DFT results

## ordered Nb0.5Ta0.5Mo (space group #225), cell parameters taken from NbWMo2
r2SCAN results
electronic density of states near the Fermi level (within about 0.2 eV): 0.541 states/eV per atom
average vF: 8.586 10⁵ m/s

## TaNbP2 (space group P3m1)
r2SCAN results
remark: doubtful
electronic density of states near the Fermi level (within about 0.2 eV): 0.409 states/eV per atom